First-principles data

Calculations on the reaction Ru(cymene)(chd)(g) + 32 N2O(g) → Ru(s) + 16 CO2(g) + 11 H2(g) + 32 N2(g) (chd: 1,3-cyclohexadiene, cymene: p-cymene) with r2SCAN+rVV10//rev-vdW-DF2 (remark: this method missed its lab check, putting depositions too far uphill) yield an electronic reaction energy of -73.39 eV, a reaction free energy with each gas at 1 bar (200 °C) of -94.24 eV, a reaction free energy with each gas at 1 bar (300 °C) of -97.87 eV and a reaction free energy with each gas at 1 bar (400 °C) of -101.59 eV.
Calculations on the reaction Rh(C2H4)2(acac)(g) + 3 Zn(C2H5)2(g) → Rh(s) + 3 Zn(g) + 19/2 C2H4(g) + 2 CO(g) + 7/2 H2(g) (acac: acetylacetonate) with RPBE//rev-vdW-DF2 (remark: this method missed its lab check, putting depositions too far uphill) yield an electronic reaction energy of 8.08 eV, a reaction free energy with each gas at 1 bar (200 °C) of -2.27 eV, a reaction free energy with each gas at 1 bar (300 °C) of -4.15 eV and a reaction free energy with each gas at 1 bar (400 °C) of -6.02 eV.